{"compound": "two-layer heterojunction with MoS2 above and polar α-In2Se3 below", "system": "√7×√7 on 2×2 cells, rotated by 19°, the polar layer strained to fit, as the polar layer's dipole switches from away from MoS2 to toward it", "method": "HSE06-D3(BJ) on r2SCAN+rVV10 geometries", "remark": "not checked against measurements", "change in energy [meV/Å²]": 1.33, "change in the electrostatic potential step (vacuum above minus below) [V]": 2.535}
{"compound": "amorphous In-Ga-Zn-O (In:Ga:Zn = 2:1:2)", "system": "O atom (bonded to 1 In and 3 Zn; 3.33 Å from the defect) at an O vacancy holding two H (charge +2; as one H on metal and a hydroxyl; the missing O was bonded to 2 In and 2 Zn; nearest metals In at 2.2 Å, In at 2.6 Å, Zn at 2.7 Å, Zn at 3.0 Å and In at 3.8 Å)", "method": "LAK on r2SCAN geometries", "remark": "such values missed their lab check; a learned potential made the glass; the structure isn't a minimum in HSE06", "quadrupole coupling C_Q of ¹⁷O [MHz]": -2.81}